Computed values

We ran DD-PBE0 on HSE06 geometries on Ti on Hf's site in HfSiO4 in I41/amd (charge -2, spin 1, about Cs symmetry) and found that its net spin on all the Hf atoms is 0.02 electrons, its net spin on all the O atoms is 0.21 electrons, its net spin on all the Si atoms is 0.02 electrons and its net spin on all the Ti atoms is 1.75 electrons.
We ran r²SCAN on HSE06 geometries on a silicon–oxygen defect pair (Si_{Hf}–O_{i}) in HfO2 in Pca21, #29 (charge -1, spin 1/2, about C1 symmetry) (remark: this charge is never the stable one; the electron may be partly the host's own) and found that its net spin on all the Hf atoms is -0.02 electrons, its net spin on all the O atoms is 1.02 electrons and its net spin on all the Si atoms is 0.00 electrons.
When a hafnium–strontium defect pair (HfLa–SrLa) in hexagonal La2O3 in P-3m1, #164 (charge +1, spin 1/2, about C1 symmetry) is calculated with DFT-HSE06 (remark: a lower, rearranged state exists), the net spin on all the Hf atoms is -0.01 electrons, the net spin on all the La atoms is -0.01 electrons, the net spin on all the O atoms is 1.02 electrons and the net spin on all the Sr atoms is 0.00 electrons.
When N on O's site next to Y on Zr's site in HfZrO4 in Pc (polar orthorhombic phase, Hf and Zr in alternate (001) planes, charge +3, spin 1/2, on the O site with 1 Hf and 2 Zr at a mean 2.11 Å, about C1 symmetry) is calculated with DFT-HSE06, the net spin on all the Hf atoms is 0.01 electrons, the net spin on all the N atoms is 0.55 electrons, the net spin on all the O atoms is 0.41 electrons, the net spin on all the Y atoms is 0.02 electrons and the net spin on all the Zr atoms is 0.01 electrons.